## potassium calcium tantalum oxide (K2CaTa2O7) [I4/mmm, tetragonal]
HSE03 results
calculated electronic band gap: 3.24 eV

## zirconium titanium sulfide (ZrTi3S8) [R-3m, rhombohedral], at 3 GPa
HSE06 results
calculated electronic band gap: 0.23 eV

## Ti3RuCN3 [P4mm]
HISS results
calculated electronic band gap: 0.00 eV

## K2PBr5 [C2]
HSEsol results
calculated electronic band gap: 2.86 eV

## MgPb5 intermetallic [P-62m, hexagonal]
WC results
calculated electronic band gap: 0.00 eV

## NaLuO2 [P63/mmc]
PBEsol0 results
calculated electronic band gap: 5.87 eV

## niobium vanadium phosphide (Nb3VP4) [P3m1, trigonal]
HSE06 results
calculated electronic band gap: 0.00 eV

## tantalum niobium sulfide (TaNb5S6) [P-31m, trigonal]
HISS results
calculated electronic band gap: 0.00 eV

## PtAgCu6 intermetallic [P4/mmm, tetragonal]
r2SCAN results
calculated electronic band gap: 0.00 eV

## lanthanum tin germanide (La4SnGe3) [Cm, monoclinic], -2% biaxial strain in the (010) plane
HSE06 results
calculated electronic band gap: 0.00 eV

## rock-salt YP
WC results
calculated electronic band gap: 0.00 eV
expt.: band gap = 1.0 eV

## LiZnPO4 [I-4, tetragonal]
PBEsol results
calculated electronic band gap: 4.18 eV

## In4PAs2Sb [I-42m, tetragonal]
HSE06 results
calculated electronic band gap: 0.46 eV

## AgSiP [R3m, rhombohedral]
r2SCANh results
calculated electronic band gap: 1.50 eV

## RuAu intermetallic [P4/nmm, tetragonal]
HSE06 results
calculated electronic band gap: 0.00 eV

## CdSiPAs [I2_12_12_1, orthorhombic]
mBJ results
calculated electronic band gap: 1.91 eV